{"compound": "the gas-phase dissociation Sb(SMe)3 → Sb(SMe)2 + SMe", "method": "CCSD(T)//ωB97X-D3(BJ)", "remark": "not checked against measurements", "bond dissociation energy (BDE) at 0 K [eV]": 2.45}